Computed values

Bi4Au3Sm3 in I-43d, (2 1 1) face by r²SCAN (remark: may be polar) → surface energy 0.84 J/m2
trirutile-type NiSb2O6, (1 1 0) face by r²SCAN+U → surface energy 1.39 J/m2
SmAg3Se3 in R-3, (2-1-13) surface by r²SCAN → surface energy 0.31 J/m2
InZn3CuS5 in P1, (0 1 0) face by r²SCAN → surface energy 0.46 J/m2
YSi2 in Cmmm, (1 5 1) face by r²SCAN → surface energy 0.83 J/m2
K2NiO2 in I4/mmm, (001) surface by r²SCAN+U → surface energy 0.25 J/m2
orthorhombic perovskite AlScO3, (1 0 0) face by r²SCAN → surface energy 1.82 J/m2
Nb5Hf in Cmmm, (0 1 0) face by r²SCAN → surface energy 2.11 J/m2
Ni7Zn6Ge2 in Fd-3m, (331) surface, no spin by r²SCAN → surface energy 1.58 J/m2
In3Ba7O2 in Cmmm, (1 1 0) face by r²SCAN → surface energy 0.49 J/m2
MoCr3 in Cmcm, (010) surface by r²SCAN → surface energy 2.70 J/m2
LiNd2OsO6 in P21/c, (100) surface by r²SCAN → surface energy 1.18 J/m2